First-principles data

Compound, Space group, System, Method, Remark, Result
rutile titanium dioxide, "P42/mnm, no. 136", "substitutional Cu on the Ti site, net spin moment: 5 μB for charge +2, 4 μB for charge +1, metastable defect configuration for charge +1", HSE06, the same atoms are lower as another defect; depends on the cell's size; such energies were too low in their lab check, vertical emission energy if radiative (electron capture at charge +2) 1.89 eV
monoclinic HfO2, P21/c, "Mg on Hf's site next to a vacancy of O, on the O site with 4 Hf neighbours at a mean 2.20 Å, net spin 1 μB at charge -1 and 0 μB at charge -2, in a metastable form at charge -1", HSE06, the host also self-traps holes; such energies were too low in their lab check, vertical emission energy if radiative (hole capture at charge -2) 3.31 eV; vertical photoionization energy (hole release from charge -1) 5.31 eV
sapphire (alumina), -, "substitutional Be on the Al site, net spin moment: 1 μB for charge 0, 0 μB for charge -1", HISS, such values missed their lab check, vertical emission energy if radiative (electron capture at charge 0) 6.04 eV; vertical photoionization energy (electron release from charge -1) 9.29 eV; vertical emission energy if radiative (hole capture at charge -1) 0.16 eV; vertical photoionization energy (hole release from charge 0) 3.41 eV
wurtzite gallium nitride, -, "Zn-vacancy pair (Zn_Ga–Va_Ga), net spin moment: 0 μB for charge 0, 1 μB for charge -1, metastable defect configuration for charge -1", HISS, the same atoms are lower as another defect; such values missed their lab check, vertical emission energy if radiative (electron capture at charge 0) 0.58 eV; vertical photoionization energy (electron release from charge -1) 2.77 eV; vertical emission energy if radiative (hole capture at charge -1) 1.29 eV; vertical photoionization energy (hole release from charge 0) 3.48 eV
4H-SiC, P63mc, "Mg on Si's site next to Mg on Si's site, on the hexagonal site of Si and the quasi-cubic site of Si, net spin 5 μB at charge +1 and 4 μB at charge 0, in a metastable form at charge 0", r²SCAN, the spin is unsure; one charge would lose its carrier to a band; such energies were too low in their lab check, vertical emission energy if radiative (electron capture at charge +1) 2.46 eV; vertical photoionization energy (hole release from charge +1) 0.15 eV
diamond cubic silicon, -, "C-Pt pair (C_Si–Pt_Si), net spin moment: 0 μB for charge 0, 1 μB for charge -1", HSE06, such energies were too low in their lab check, vertical emission energy if radiative (electron capture at charge 0) 0.09 eV; vertical photoionization energy (electron release from charge -1) 0.31 eV; vertical emission energy if radiative (hole capture at charge -1) 0.83 eV; vertical photoionization energy (hole release from charge 0) 1.05 eV
hexagonal La2O3, P-3m1, "Cr on La's site, net spin 1 μB at charge +4 and 0 μB at charge +3", HSE06, an unsure charge correction; such energies were too low in their lab check, vertical emission energy if radiative (electron capture at charge +4) 3.80 eV